Computed values

| Formula | System | Functional | Remark | Result |
|---|---|---|---|---|
| In-Zn-O in the amorphous phase (In:Zn at. ratio 1:2) | O atom (bonded to 2 In and 2 Zn; 2.92 Å from the defect) (the higher in coupling of 2 such) at an O vacancy (charge +2; the missing O was bonded to 2 In and 2 Zn; nearest metals Zn at 2.3 Å, Zn at 2.3 Å, In at 2.7 Å, In at 3.0 Å and Zn at 3.0 Å) | HSE06 on r2SCAN geometries | such values missed their lab check; a learned potential made the glass; the sign means little, as η is near 1 | ¹⁷O quadrupolar coupling constant C_Q 1.16 MHz |
| In-Zn-O in the amorphous phase (In:Zn at. ratio 1:3) | O atom (bonded to 4 Zn; 3.81 Å from the defect) at an O vacancy (charge 0; the missing O was bonded to 1 In and 3 Zn; nearest metals In at 1.7 Å, Zn at 1.8 Å, Zn at 2.1 Å, Zn at 2.5 Å and In at 3.3 Å) | LAK on r2SCAN geometries | such values missed their lab check; a learned potential made the glass; it may ionize in a larger cell | ¹⁷O quadrupolar coupling constant C_Q 1.25 MHz |
| In-Zn-O in the amorphous phase (In:Zn at. ratio 5:1) | O atom (bonded to 3 In and 1 Zn; 3.01 Å from the defect) at an O vacancy (charge 0; the missing O was bonded to 4 In; nearest metals In at 1.9 Å, In at 2.3 Å, In at 2.5 Å, In at 2.7 Å and Zn at 3.1 Å) | LAK on r2SCAN geometries | such values missed their lab check; a learned potential made the glass; it may ionize in a larger cell | ¹⁷O quadrupolar coupling constant C_Q 4.57 MHz |
| In-Ga-O in the amorphous phase (In:Ga at. ratio 1:1) | O atom (bonded to 1 In and 2 Ga; 2.63 Å from the defect) at interstitial H (charge -1; as H on metal; nearest metals Ga at 1.5 Å, In at 2.3 Å, Ga at 3.2 Å, In at 3.3 Å and Ga at 3.3 Å) | HSE06 on r2SCAN geometries | such values missed their lab check; a learned potential made the glass; usually not the lowest form at this charge | ¹⁷O quadrupolar coupling constant C_Q 4.35 MHz |
| In-Ga-O in the amorphous phase (In:Ga at. ratio 1:5) | O atom (bonded to 3 Ga at 1.80 to 1.93 Å), sample 7, generated by quenching, no defect introduced | LAK on r2SCAN geometries | such values missed their lab check; a learned potential made the glass | ¹⁷O quadrupolar coupling constant C_Q 5.19 MHz |
| InGaZnO4 (amorphous, quench rate = 270 K/ps) | O atom (bonded to 2 In and 1 Zn; to 2 In and 2 Zn without the defect; 2.32 Å from the defect) at an O vacancy with one H 4.0 Å away (charge -1; as H on metal; the missing O was bonded to 2 In and 1 Ga; the metals nearest to the vacant site are Zn at 1.7 Å, In at 2.0 Å, In at 2.5 Å, Zn at 3.0 Å and Ga at 3.5 Å) | HSE06 on r2SCAN geometries | such values missed their lab check; a learned potential made the glass; it may ionize in a larger cell; metals trap two of the electrons, and in HSE06 such forms are almost never as stable as charge +1 | ¹⁷O quadrupolar coupling constant C_Q 6.66 MHz |
| amorphous In-Ga-Zn oxide (In:Ga:Zn = 4:1:1) | O atom (bonded to 3 In and 1 Zn at 2.06 to 2.22 Å), defect-free, quenched sample 5 | LAK on r2SCAN geometries | such values missed their lab check; a learned potential made the glass | ¹⁷O quadrupolar coupling constant C_Q 2.53 MHz |
| In-Ga-O in the amorphous phase (In:Ga at. ratio 2:1) | O atom (bonded to 2 In and 1 Ga; 2.93 Å from the defect) at an O vacancy holding one H (charge +1; as H on metal; the missing O was bonded to 1 In and 2 Ga; nearest metals Ga at 1.8 Å, Ga at 2.0 Å, In at 2.6 Å, In at 3.3 Å and In at 3.3 Å) | LAK on r2SCAN geometries | such values missed their lab check; a learned potential made the glass | ¹⁷O quadrupolar coupling constant C_Q 5.68 MHz |
| amorphous Ga-Zn oxide (Ga:Zn = 1:5) | O atom (bonded to 4 Zn at 1.98 to 2.27 Å), defect-free, quenched sample 5 | LAK on r2SCAN geometries | such values missed their lab check; a learned potential made the glass | ¹⁷O quadrupolar coupling constant C_Q 3.55 MHz |
| amorphous oxide with a metal composition of In:Ga:Zn = 1:4:1 | O atom (bonded to 1 Ga and 2 Zn; 3.67 Å from the defect) at interstitial H (charge +1; as a hydroxyl; nearest metals Zn at 2.5 Å, Ga at 2.5 Å, Ga at 2.6 Å, Zn at 2.6 Å and Ga at 2.7 Å) | r2SCAN meta-GGA | such values missed their lab check; a learned potential made the glass | ¹⁷O quadrupolar coupling constant C_Q 5.44 MHz; asymmetry ηQ of the quadrupole coupling tensor 0.55 |
| amorphous oxide with a metal composition of In:Ga:Zn = 2:3:1 | O atom (bonded to 1 In and 2 Zn; 3.14 Å from the defect) at an O vacancy (charge +2; the missing O was bonded to 2 In and 1 Ga; nearest metals In at 2.1 Å, In at 2.4 Å, Ga at 2.8 Å, Ga at 3.1 Å and Zn at 3.3 Å) | HSE06 on r2SCAN geometries | such values missed their lab check; a learned potential made the glass; includes a lasting rearrangement of the glass; the sign means little, as η is near 1 | ¹⁷O quadrupolar coupling constant C_Q -5.46 MHz |
| amorphous oxide with a metal composition of In:Ga:Zn = 2:1:2 | O atom (bonded to 3 In; 3.30 Å from the defect) at interstitial H (charge -1; as H on metal; nearest metals Ga at 1.6 Å, Ga at 1.9 Å, Zn at 3.1 Å, In at 3.1 Å and Ga at 3.4 Å) | r2SCAN meta-GGA | such values missed their lab check; a learned potential made the glass; usually not the lowest form at this charge; includes a lasting rearrangement of the glass | ¹⁷O quadrupolar coupling constant C_Q 3.86 MHz; asymmetry ηQ of the quadrupole coupling tensor 0.25 |
| In-Zn-O in the amorphous phase (In:Zn at. ratio 1:5) | O atom (neighbours Zn at 1.91 Å (which has 2 O), Zn at 2.00 Å (4 O), Zn at 2.09 Å (4 O), In at 2.24 Å (6 O); 2.84 Å from the defect) at an O vacancy (charge 0; the missing O was bonded to 1 In and 3 Zn; nearest metals Zn at 1.3 Å, Zn at 1.5 Å, Zn at 2.1 Å, In at 2.6 Å and In at 3.4 Å) | r2SCAN meta-GGA | such values missed their lab check; a learned potential made the glass; includes a lasting rearrangement of the glass | ¹⁷O quadrupolar coupling constant C_Q -1.33 MHz; asymmetry ηQ of the quadrupole coupling tensor 0.40 |
| amorphous oxide with a metal composition of In:Ga:Zn = 1:2:1 | O atom (bonded to 2 Ga and 1 Zn; 3.44 Å from the defect) at interstitial H (charge -1; as a hydroxyl; nearest metals Zn at 2.5 Å, Zn at 2.5 Å, Ga at 2.6 Å, Ga at 2.6 Å and Ga at 2.9 Å) | HSE06 on r2SCAN geometries | such values missed their lab check; a learned potential made the glass; metals trap two of the electrons, and in HSE06 such forms are almost never as stable as charge +1; includes a lasting rearrangement of the glass; the sign means little, as η is near 1 | ¹⁷O quadrupolar coupling constant C_Q -4.71 MHz |
| amorphous Ga2O3 | O atom (bonded to 3 Ga; 2.72 Å from the defect) at an O vacancy with one H 2.5 Å away (charge -1; as H on metal; the missing O was bonded to 3 Ga; the metals nearest to the vacant site are Ga at 1.1 Å, Ga at 1.6 Å, Ga at 2.5 Å, Ga at 3.1 Å and Ga at 3.4 Å) | r2SCAN meta-GGA | such values missed their lab check; a learned potential made the glass; metals trap two of the electrons | ¹⁷O quadrupolar coupling constant C_Q 6.51 MHz; asymmetry ηQ of the quadrupole coupling tensor 0.33 |
| Ga-Zn-O in the amorphous phase (Ga:Zn at. ratio 1:2) | O atom (bonded to 2 Ga and 1 Zn; 2.95 Å from the defect) at an O vacancy holding two H (charge +2; as one H on metal and a hydroxyl; the missing O was bonded to 1 Ga and 3 Zn; nearest metals Ga at 1.7 Å, Zn at 2.1 Å, Zn at 2.3 Å, Zn at 2.9 Å and Ga at 3.4 Å) | LAK on r2SCAN geometries | such values missed their lab check; a learned potential made the glass | ¹⁷O quadrupolar coupling constant C_Q 3.93 MHz |